- BaPbSn2O6 (Amm2), +1.6% biaxial strain in the (001) plane: rev-vdW-DF2 energy relative to the unstrained cell 5.857 meV/atom, mean in-plane stress, positive in tension 4.279 GPa
- SrAg2Zn2 (I4/mmm): PET-OMAD-S (machine-learned potential) shear modulus (Hill average) 15.10 GPa, Young's modulus (Hill average) 41.69 GPa, elastic constant C11 87.15 GPa, elastic constant C12 27.97 GPa, elastic constant C13 57.36 GPa, elastic constant C33 72.47 GPa
- RhCo11 (Pmm2): GGA-PBEsol computed band gap 0.0 eV
- Hf2SSe3 (P3m1), biaxial ε∥ = -1%, (0001) plane: PBE+D3(BJ) lattice constant a 3.649 Å, lattice constant c 12.05 Å, density 7.481 g/cm³, mean distance to the nearest neighbour 2.615 Å, shortest distance from S to its first shell of neighbours 2.533 Å, longest distance from S to its first shell of neighbours 2.533 Å
- Ge5Si3 (P3m1), +3.6% strain along the [1-100] axis, no transverse cell relaxation: GFN1-xTB (tight binding) (remark: without LO-TO splitting) highest zone-center phonon 396 cm⁻¹
- L12 Mg3In: GGA-PBEsol lattice constant a 4.452 Å, density 3.533 g/cm³, mean distance to the nearest neighbour 3.148 Å
- LiC6 (P6/mmm), biaxial ε∥ = -1.5%, (0001) plane: GGA-PBEsol computed band gap 0.0 eV; vs expt.: unstrained LiC6 (P6/mmm): band gap = 0 eV (a metal, no gap)
- Ge4SSe3 (Pm): LDA electron effective mass 0.18 electron masses
- MoReS2Se2 (P-6m2): MACE-MPA-0 (machine-learned potential) (remark: doubtful: it includes the strain energy of another functional's geometry) formation energy -0.5 eV per atom
- anti-ThCr2Si2-type Er2BiO2, at 8 GPa: rSCAN spin polarisation near the Fermi level -94.69 %, largest spin moment on one atom 2.794 μB
- Hf2Pt2SSe7 (P3m1): PBE+D3(BJ) density 8.308 g/cm³, mean distance to the nearest neighbour 2.572 Å, lattice constant a 3.707 Å, lattice constant c 22.38 Å, mean distance from the Hf site to its 6 nearest neighbours 2.644 Å
- SbTaF8 (C2/m): PBE+D3(BJ) lattice constant a 9.002 Å, lattice constant b 4.203 Å, lattice constant c 9.066 Å, density 5.028 g/cm³, mean distance to the nearest neighbour 1.986 Å, β of the conventional cell 118.9 °